Calculated properties

Within BEEF-vdW on rev-vdW-DF2 geometries, an ordered monolayer of the silanetriol C6H7F9O3Si (O-H* + R-Si(OH)3 → O-Si(OH)2R* + H2O, R = 1H,1H,2H,2H-perfluorohexyl) on hydroxylated α-Al2O3(0001), with 15.3 bridging OH per nm² (3.41 molecules per nm², 2 per cell) (remark: not checked against measurements; the silanes aren't cross-linked) is found to have an energy change per molecule on reaction of the gas with the uncoated surface (negative if energy is released) of -0.44 eV.
An ordered monolayer of the alcohol C8H18O (R-OH → RO* + H*, R = octyl, H* on a surface anion) on bare rutile TiO2(110) (packing density 3.49 molecules/nm², 2 per supercell) was studied in optB88-vdW on rev-vdW-DF2 geometries (remark: not checked against measurements; sensitive to the slab's thickness; protons moved, so the layer isn't quite the equation's product), where its energy change per molecule on reaction of the gas with the uncoated surface (negative if energy is released) equals -2.15 eV.
Within rev-vdW-DF2, an ordered monolayer of the phosphonic acid C6H2F5O3P (R-PO(OH)2 → RPO3H* + ½ H2, R = pentafluorophenyl) on adsorbate-free TiN(100) (packing density 3.2 molecules/nm², 2 per supercell) (remark: not checked against measurements) is found to have an energy change per molecule on reaction of the gas with the uncoated surface (negative if energy is released) of -3.44 eV, a reaction energy per unit area relative to the uncoated surface and gas-phase molecules (negative = favorable) of -11.0 eV/nm² and a φ (uncoated substrate) of 3.19 eV.
Within optB88-vdW on rev-vdW-DF2 geometries, an ordered monolayer of the phosphonic acid C11H23O3P (R-PO(OH)2 → RPO3H* + H*, R = undec-10-enyl, H* on a surface anion) on bare wurtzite ZnO(10-10) (3.98 molecules per nm², 2 per cell) (remark: not checked against measurements; a proton has passed between the heads, so the equation gives their average form) is found to have an energy change per molecule on reaction of the gas with the uncoated surface (negative if energy is released) of -4.14 eV.
Within rev-vdW-DF2, an ordered monolayer of the silanetriol C11H24O3Si (O-H* + R-Si(OH)3 → O-Si(OH)2R* + H2O, R = undec-10-enyl) on β-phase Si3N4(0001) (areal densities: OH 6.0 nm⁻², NH 6.0 nm⁻²) (packing density 2 molecules/nm², 1 per supercell) (remark: not checked against measurements; the silanes aren't cross-linked; the uncoated surface has a lower, rebuilt form) is found to have an energy change per molecule on reaction of the gas with the uncoated surface (negative if energy is released) of -1.41 eV and a reaction energy per unit area relative to the uncoated surface and gas-phase molecules (negative = favorable) of -2.8 eV/nm².
Within BEEF-vdW on rev-vdW-DF2 geometries, an ordered monolayer of the phosphonic acid C11H23O3P (R-PO(OH)2 → RPO3H* + ½ H2, R = undec-10-enyl) on bare Ni(111) surface (packing density 4.81 molecules/nm², 1 per supercell) (remark: not checked against measurements) is found to have an energy change per molecule on reaction of the gas with the uncoated surface (negative if energy is released) of -1.77 eV and a φ (uncoated substrate) of 5.28 eV.
An ordered monolayer of the carboxylic acid C7HF5O2 (R-COOH → RCOO* + H*, R = pentafluorophenyl, H* on a surface anion) on bare rutile SnO2(110) (packing density 2.33 molecules/nm², 1 per supercell) was studied in optB88-vdW on rev-vdW-DF2 geometries (remark: not checked against measurements; sensitive to the slab's thickness), where its energy change per molecule on reaction of the gas with the uncoated surface (negative if energy is released) equals -2.98 eV.
An ordered monolayer of the carboxylic acid C7H5F9O2 (R-COOH → RCOO* + ½ H2, R = 1H,1H,2H,2H-perfluorohexyl) on bare Ag(111) (2.78 molecules per nm², 1 per cell) was studied in r2SCAN+rVV10 on rev-vdW-DF2 geometries (remark: not checked against measurements), where its energy change per molecule on reaction of the gas with the uncoated surface (negative if energy is released) equals -0.91 eV and its φ (uncoated substrate) equals 4.53 eV.
Within BEEF-vdW on rev-vdW-DF2 geometries, an ordered monolayer of the phosphonic acid C12H11O3P (R-PO(OH)2 → RPO3H* + ½ H2, R = biphenyl-4-yl) on bare Co(0001) (4.76 molecules per nm², 2 per cell) (remark: not checked against measurements) is found to have an energy change per molecule on reaction of the gas with the uncoated surface (negative if energy is released) of -1.35 eV and a φ (uncoated substrate) of 5.14 eV.
An ordered monolayer of the phosphonic acid C10H6F17O3P (R-PO(OH)2 → RPO3* + H2, R = 1H,1H,2H,2H-perfluorodecyl) on bare Au(111) surface (packing density 3.43 molecules/nm², 1 per supercell) was studied in optB88-vdW on rev-vdW-DF2 geometries (remark: not checked against measurements; without the herringbone reconstruction), where its energy change per molecule on reaction of the gas with the uncoated surface (negative if energy is released) equals -0.03 eV.
Within BEEF-vdW on rev-vdW-DF2 geometries, an ordered monolayer of the amine C10H6F17N (R-NH2 → RNH2*, R = 1H,1H,2H,2H-perfluorodecyl) on adsorbate-free AlN(10-10) (packing density 2.16 molecules/nm², 1 per supercell) (remark: not checked against measurements; protons moved, so the layer isn't quite the equation's product) is found to have an energy change per molecule on reaction of the gas with the uncoated surface (negative if energy is released) of -3.08 eV.
Within BEEF-vdW on rev-vdW-DF2 geometries, an ordered monolayer of the sulfonic acid C10H5F17O3S (R-SO3H → RSO3* + H*, R = 1H,1H,2H,2H-perfluorodecyl, H* on a surface anion) on clean h-La2O3(0001) surface (packing density 3.74 molecules/nm², 2 per supercell) (remark: not checked against measurements; includes a rearrangement of the surface) is found to have an energy change per molecule on reaction of the gas with the uncoated surface (negative if energy is released) of -3.13 eV.
Within r2SCAN+rVV10 on rev-vdW-DF2 geometries, an ordered monolayer of the sulfonic acid C10H5F17O3S (R-SO3H → RSO3* + ½ H2, R = 1H,1H,2H,2H-perfluorodecyl) on bare Cu(100) surface (packing density 3.16 molecules/nm², 1 per supercell) (remark: not checked against measurements) is found to have an energy change per molecule on reaction of the gas with the uncoated surface (negative if energy is released) of -2.53 eV and a φ (uncoated substrate) of 4.66 eV.
Within optB88-vdW on rev-vdW-DF2 geometries, an ordered monolayer of the phosphonic acid C6H7O3P (R-PO(OH)2 → RPO3H* + H*, R = phenyl, H* on a surface anion) on adsorbate-free MgO(100) (packing density 4.55 molecules/nm², 2 per supercell) (remark: not checked against measurements; protons moved, so the layer isn't quite the equation's product; the molecules pull a cation off the surface, and may etch it) is found to have an energy change per molecule on reaction of the gas with the uncoated surface (negative if energy is released) of -3.20 eV.
An ordered monolayer of the sulfonic acid C10H5F17O3S (R-SO3H → RSO3* + ½ H2, R = 1H,1H,2H,2H-perfluorodecyl) on bare Ru(0001) surface (packing density 2.27 molecules/nm², 1 per supercell) was studied in rev-vdW-DF2 (remark: not checked against measurements), where its energy change per molecule on reaction of the gas with the uncoated surface (negative if energy is released) equals -2.23 eV, its reaction energy per unit area relative to the uncoated surface and gas-phase molecules (negative = favorable) equals -5.1 eV/nm² and its φ (uncoated substrate) equals 5.34 eV.
Within optB88-vdW on rev-vdW-DF2 geometries, an ordered monolayer of the amine C10H6F17N (R-NH2 → RNH2*, R = 1H,1H,2H,2H-perfluorodecyl) on bare tetragonal SrTiO3(001), TiO2-ended (packing density 3.3 molecules/nm², 1 per supercell) (remark: not checked against measurements) is found to have an energy change per molecule on reaction of the gas with the uncoated surface (negative if energy is released) of -2.37 eV.
Within BEEF-vdW on rev-vdW-DF2 geometries, an ordered monolayer of the carboxylic acid C12H24O3 (R-COOH → RCOO* + ½ H2, R = 11-hydroxyundecyl) on bare Ta(110) surface (packing density 3.72 molecules/nm², 2 per supercell) (remark: not checked against measurements; a carboxylate has bent over, and binds through its carbon too) is found to have an energy change per molecule on reaction of the gas with the uncoated surface (negative if energy is released) of -3.70 eV.
An ordered monolayer of the thiol C2H6S (R-SH → RS* + ½ H2, R = ethyl) on bare Rh(111) (4.6 molecules per nm², 2 per cell) was studied in rev-vdW-DF2 (remark: not checked against measurements), where its energy change per molecule on reaction of the gas with the uncoated surface (negative if energy is released) equals -2.02 eV, its reaction energy per unit area relative to the uncoated surface and gas-phase molecules (negative = favorable) equals -9.3 eV/nm² and its φ (uncoated substrate) equals 5.46 eV.
Within r2SCAN+rVV10 on rev-vdW-DF2 geometries, an ordered monolayer of the phosphonic acid C12H27O3P (R-PO(OH)2 → RPO3H* + ½ H2, R = dodecyl) on bare CoSi2(111), ending in a Si-Co-Si trilayer (4.1 molecules per nm², 2 per cell) (remark: not checked against measurements; a proton has passed between the heads, so the equation gives their average form; includes a rearrangement of the surface) is found to have an energy change per molecule on reaction of the gas with the uncoated surface (negative if energy is released) of -3.35 eV.
An ordered monolayer of the thiol C12H26S (R-SH → RS* + ½ H2, R = dodecyl) on bare WC(0001), ending in W (packing density 4.55 molecules/nm², 1 per supercell) was studied in rev-vdW-DF2 (remark: not checked against measurements), where its energy change per molecule on reaction of the gas with the uncoated surface (negative if energy is released) equals -3.46 eV, its reaction energy per unit area relative to the uncoated surface and gas-phase molecules (negative = favorable) equals -15.7 eV/nm² and its φ (uncoated substrate) equals 5.12 eV.
An ordered monolayer of the thiol C10H5F17S (R-SH → RS* + ½ H2, R = 1H,1H,2H,2H-perfluorodecyl) on bare Nb(110) surface (packing density 3.26 molecules/nm², 1 per supercell) was studied in BEEF-vdW on rev-vdW-DF2 geometries (remark: not checked against measurements), where its energy change per molecule on reaction of the gas with the uncoated surface (negative if energy is released) equals -3.25 eV and its φ (uncoated substrate) equals 4.68 eV.
Within optB88-vdW on rev-vdW-DF2 geometries, an ordered monolayer of the alkyne C20H38 (R-C≡CH → RCC* + ½ H2, R = octadecyl) on bare Al(111) surface (packing density 4.84 molecules/nm², 1 per supercell) (remark: not checked against measurements; a thicker slab binds a little more weakly) is found to have an energy change per molecule on reaction of the gas with the uncoated surface (negative if energy is released) of -2.60 eV.
Within rev-vdW-DF2, an ordered monolayer of the carboxylic acid C5H10O2 (R-COOH → RCOO* + H*, R = butyl, H* on a surface anion) on adsorbate-free RuO2(110) (packing density 5.1 molecules/nm², 2 per supercell) (remark: not checked against measurements; r2SCAN+rVV10's magnetism here may be an artefact; not every molecule is bonded to the surface; protons moved, so the layer isn't quite the equation's product; without spin, though the layer may be magnetic) is found to have an energy change per molecule on reaction of the gas with the uncoated surface (negative if energy is released) of -2.06 eV and a reaction energy per unit area relative to the uncoated surface and gas-phase molecules (negative = favorable) of -10.5 eV/nm².
An ordered monolayer of the carboxylic acid C12H24O3 (R-COOH → RCOO* + ½ H2, R = 11-hydroxyundecyl) on adsorbate-free NiAl(110) (packing density 3.46 molecules/nm², 2 per supercell) was studied in BEEF-vdW on rev-vdW-DF2 geometries (remark: not checked against measurements), where its energy change per molecule on reaction of the gas with the uncoated surface (negative if energy is released) equals -2.19 eV and its φ (uncoated substrate) equals 4.89 eV.